Computed values

Ge(100)-(2×1) surface with every dimer terminated by one H per atom, loaded with 2.3 HF/nm², cell area 1.28 nm² by r2SCAN+rVV10 (remark: a rebuilt layer, which a real surface needn't reach; from a provisional projection) -> avg. ICOHP (Ge–Ge back bonds, intact), before modification, surface Ge binding 1 added H -5.22 eV, final-state average ICOHP of the unbroken back bonds to Ge of surface Ge atoms having 1 added H neighbours -5.30 eV